MnB4 in Immm, +0.5% biaxial strain in the (001) plane by DFT (PBEsol) → calculated E_gap 0.00 eV
C8H18N2Te4 in C2/m, at 1 GPa by DD-RSH-CAM → calculated E_gap 1.46 eV
Y3Co2In3 in P-62m, hexagonal by DFT (PBEsol) → theoretical density 7.174 g/cm³, mean distance to the closest neighbouring atom 2.825 angstrom, mean distance between the cobalt site and the 9 closest atoms 2.841 angstrom
KCO2H in Cmcm, orthorhombic by HSE06 hybrid DFT → calculated E_gap 6.20 eV
FeAuBi4 in P2/m, monoclinic, on the lattice of FeAuSb4 by BEEF-vdW → N(E) within ~0.2 eV of E_F 0.565 states/eV per atom
FeRh2Ga in P4/mmm, tetragonal by PET-OMat-S (machine-learned potential) → E_f -0.38 eV/atom
Hg2PoTe in P4/mmm, +3% uniaxial strain along [110], other dimensions held by HSE12 (remark: without LO-TO splitting) → ω_max(Γ) 100 cm⁻¹
USb2 in P4/nmm, +1% uniaxial strain along [110] by r2SCAN meta-GGA → N(E) within ~0.4 eV of E_F 0.821 states/eV per atom, largest single-site spin moment (m_max) 2.095 μ_B [measured: unstrained USb2 (ZrSiS type, P4/nmm): ordered moment 1.9 μB (for U)]
NaCl-type CuH by DFT-LDA → bulk modulus B_0 173 GPa [measured: CuH (P63mc): bulk modulus 72.5 GPa (298 K, DAC XRD compression)]
Zr4NiGaN2 in P-6m2, hexagonal, +0.75% biaxial strain in the (0001) plane by MACE-MPA-0 (machine-learned potential) → volume 15.6 A^3/atom
Pd3Cu2In2 in R-3m, rhombohedral, -0.5% biaxial strain in the (0001) plane by SevenNet-0 (machine-learned potential) → volume 16.3 A^3/atom
MgIn2ZrN4 in Pmm2, orthorhombic by r2SCAN meta-GGA → volume 14.1 A^3/atom
Co4Pd5In in P4/mmm by HSE06 hybrid DFT (remark: doubtful: the cell isn't fully relaxed) → calculated E_gap 0.00 eV
C24H18N6 in P-1, triclinic, at 0.5 GPa by rVV10 → lowest zone-center optical phonon frequency (negative if imaginary) 42.20 cm⁻¹
BaSrBi4O8 in Cm, monoclinic by r2SCAN meta-GGA → electron effective mass m* 0.45 mₑ
Ba2MgSeO6 in Fm-3m, +1.2% biaxial strain in the (001) plane by DFT-LDA → volume 12.3 A^3/atom
VNi6Ge6 in P6/mmm, hexagonal by MACE-MPA-0 (machine-learned potential) (remark: without LO-TO splitting) → ω_max(Γ) 339 cm⁻¹
ScSb2O4Cl in P4/mmm, tetragonal by SevenNet-l3i5 (machine-learned potential) → Voigt–Reuss–Hill shear modulus 39.18 GPa, polycrystalline Young's modulus (Hill) 102.6 GPa, c11 201.2 GPa, c12 125.5 GPa, c13 40.91 GPa, c33 94.72 GPa
LaPt2Pb2 in P4/nmm, tetragonal by PET-OMAD-S (machine-learned potential) → lowest zone-center optical phonon frequency (negative if imaginary) -52.03 cm⁻¹
MnFe2Pd2Ni7 in Pmm2, +3% biaxial strain in the (001) plane, other dimensions held by vdW-DF → magnetic moment 1.21 μ_B/atom
Hf2CoCu3Al2 in P3m1, trigonal, -1.6% uniaxial strain along [11-20] by r2SCAN+rVV10 → calculated E_gap 0.00 eV
Re3S5Se in P3m1, trigonal by PET-OMat-S (machine-learned potential) (remark: doubtful: it includes the strain energy of another functional's geometry) → E_f -0.23 eV/atom
NbSn2Se6 in C2/m, monoclinic, at 0.5 GPa by rev-vdW-DF2 → volume 25.0 A^3/atom
Ni2GaS3 in Cm, Cm order by DFT (PBEsol) → volume 16.0 A^3/atom